DFT results

Q: What does r²SCAN+rVV10, for the best-conducting or the mean polarisation give for monoclinic Mg₆AgIn₃ (P2₁/m, no. 11)?
A: The lowest plasmon energy (best-conducting or mean polarization) is 11.17 eV.

Task: estimate the DFT (r2SCAN) result for tetragonal Y₄Se₃S (I4/mmm, no. 139).
Answer: shear modulus of elasticity 41 GPa and elastic modulus (E) 105 GPa

Task: estimate the r²SCAN+U result for triclinic BaCrP₂O₇ (P1̄, no. 2).
Answer: maximum local magnetic moment 3.13 μB, volume magnetization μ_0M 0.00 T and magnetic energy difference ΔE = E_other − E_FM (lowest-energy other order) -1 meV per magnetic atom

Q: What does DFT (r2SCAN) give for the (10-11) surface of MoBe3 (R-3m)?
A: The WF is 4.81 eV.

Task: estimate the DFT (r2SCAN) result for orthorhombic Ti₂Sn₃O₁₀ (Cmmm, no. 65).
Answer: mean atomic volume 11.4 Å³ per atom

Task: estimate the DFT (r2SCAN) result for Ti4O3N (Pm-3m).
Answer: shear modulus of elasticity 110 GPa and elastic modulus (E) 285 GPa

Q: What does r²SCAN+rVV10, with independent particles give for tetragonal PdIn₃Sn₄ (I4/mmm, no. 139)?
A: The extinction coefficient k of the film at 365 nm is 4.05 and the film RI at 365 nm is 0.95.

Task: estimate the r²SCAN+rVV10, for the best-conducting or the mean polarisation result for rhombohedral Sc₂InS (R3̄m, no. 166) (remark: above a zero of ε1 at 4.11 eV that is too damped to count).
Answer: lowest plasmon energy (best-conducting or mean polarization) 7.17 eV